Ag2ZnSiO4 [Pc, monoclinic]; r2SCAN meta-GGA; shortest center-to-vertex distance in the Ag coordination polyhedron 2.325 angstrom; longest Ag–X distance (X = first-shell neighbor) 2.528 angstrom
NbAu6Ag [C2/m, monoclinic]; r2SCAN meta-GGA; shortest center-to-vertex distance in the Ag coordination polyhedron 2.897 angstrom; longest Ag–X distance (X = first-shell neighbor) 2.989 angstrom
Ag3P11 [Cm, monoclinic]; HSE06 hybrid DFT; shortest center-to-vertex distance in the Ag coordination polyhedron 2.496 angstrom; longest Ag–X distance (X = first-shell neighbor) 2.631 angstrom
Ag8In3 [C2/m, monoclinic]; r2SCAN meta-GGA; shortest center-to-vertex distance in the Ag coordination polyhedron 2.919 angstrom; longest Ag–X distance (X = first-shell neighbor) 3.046 angstrom
Ba2MgAgAl4 [C2/m, monoclinic], uniaxially strained by -1.6% along [010]; r2SCAN meta-GGA (remark: doubtful: the k-mesh, or the interpolation on it, may be too coarse); shortest center-to-vertex distance in the Ag coordination polyhedron 2.646 angstrom; longest Ag–X distance (X = first-shell neighbor) 2.649 angstrom
CuAgGeS3 [Cm, monoclinic]; DFT (PBEsol); shortest center-to-vertex distance in the Ag coordination polyhedron 2.482 angstrom; longest Ag–X distance (X = first-shell neighbor) 2.500 angstrom
Ag3Cl5 [C2/m, monoclinic]; r2SCAN meta-GGA; shortest center-to-vertex distance in the Ag coordination polyhedron 2.458 angstrom; longest Ag–X distance (X = first-shell neighbor) 2.576 angstrom
Ni3AgSb2Bi [Cm, monoclinic]; r2SCAN meta-GGA; shortest center-to-vertex distance in the Ag coordination polyhedron 2.678 angstrom; longest Ag–X distance (X = first-shell neighbor) 3.346 angstrom
YIrAgAl5 [C2/m, monoclinic]; r2SCAN meta-GGA; shortest center-to-vertex distance in the Ag coordination polyhedron 2.529 angstrom; longest Ag–X distance (X = first-shell neighbor) 2.759 angstrom
ScAgV2O7 [C2, monoclinic]; HSE06 hybrid DFT; shortest center-to-vertex distance in the Ag coordination polyhedron 2.363 angstrom; longest Ag–X distance (X = first-shell neighbor) 2.401 angstrom
Pt2NiAgCo8 [P2/m, monoclinic]; DFT (PBEsol); shortest center-to-vertex distance in the Ag coordination polyhedron 2.576 angstrom; longest Ag–X distance (X = first-shell neighbor) 2.725 angstrom
CuAg5Sn2 [Pm]; r2SCAN meta-GGA; shortest center-to-vertex distance in the Ag coordination polyhedron 2.833 angstrom; longest Ag–X distance (X = first-shell neighbor) 3.070 angstrom
Co2Ag3Al2 [C2/m, monoclinic]; r2SCAN meta-GGA; shortest center-to-vertex distance in the Ag coordination polyhedron 2.635 angstrom; longest Ag–X distance (X = first-shell neighbor) 3.024 angstrom